Cs4Au2BiSb (Amm2, no. 38) by r²SCAN+rVV10 => DOS effective mass md* of the conduction band 1.4 m₀, CB effective density of states at 300 K 4.3e+19 per cm³, gap to the next-higher conduction band 0.59 eV, effective hole mass 1.8 m₀, valence-band density-of-states effective mass 1.9 m₀, effective density of states in the valence band at 300 K 6.4e+19 per cm³
Rb3PaS4 (Cmmm, no. 65) by r²SCAN+rVV10 => DOS effective mass md* of the conduction band 18 m₀, CB effective density of states at 300 K 1.8e+21 per cm³, gap to the next-higher conduction band 0.00 eV, effective hole mass 1.3 m₀, valence-band density-of-states effective mass 1.3 m₀, effective density of states in the valence band at 300 K 3.5e+19 per cm³
Tl2NiInF6 (Fm-3m, no. 225) by r²SCAN+U => DOS effective mass md* of the conduction band 1.6 m₀, CB effective density of states at 300 K 5e+19 per cm³, energy of the next same-spin conduction band above the lowest conduction band 1.37 eV, energy separation to the opposite-spin conduction band minimum 0.92 eV, effective hole mass 1.3 m₀, valence-band density-of-states effective mass 3.4 m₀
AgPtAsS2 (Cmc21, no. 36) by r2SCAN => DOS effective mass md* of the conduction band 1.0 m₀, CB effective density of states at 300 K 2.7e+19 per cm³, gap to the next-higher conduction band 0.16 eV, effective hole mass 0.55 m₀, valence-band density-of-states effective mass 0.64 m₀, effective density of states in the valence band at 300 K 1.3e+19 per cm³
langbeinite K2Ni2(SO4)3 by r²SCAN+U => DOS effective mass md* of the conduction band 18 m₀, CB effective density of states at 300 K 1.8e+21 per cm³, energy of the next same-spin conduction band above the lowest conduction band 0.00 eV, effective hole mass 19 m₀, valence-band density-of-states effective mass 12 m₀, effective density of states in the valence band at 300 K 1e+21 per cm³
CaLaMnFeO6 (Pc, no. 7) by r²SCAN+U => DOS effective mass md* of the conduction band 2.5 m₀, CB effective density of states at 300 K 1e+20 per cm³, energy of the next same-spin conduction band above the lowest conduction band 0.00 eV, energy separation to the opposite-spin conduction band minimum 0.02 eV, effective hole mass 1.0 m₀, valence-band density-of-states effective mass 1.8 m₀
Mg2Cr3TiS8 (R-3m, no. 166) by r2SCAN => DOS effective mass md* of the conduction band 3.7 m₀, CB effective density of states at 300 K 1.8e+20 per cm³, energy of the next same-spin conduction band above the lowest conduction band 0.00 eV, energy separation to the opposite-spin conduction band minimum 0.04 eV, effective hole mass 2.0 m₀, valence-band density-of-states effective mass 4.0 m₀
Mg2GaSbN4 (Pmn21, no. 31) by r2SCAN => DOS effective mass md* of the conduction band 0.20 m₀, CB effective density of states at 300 K 2.2e+18 per cm³, gap to the next-higher conduction band 1.83 eV, effective hole mass 1.7 m₀, valence-band density-of-states effective mass 3.6 m₀, effective density of states in the valence band at 300 K 1.7e+20 per cm³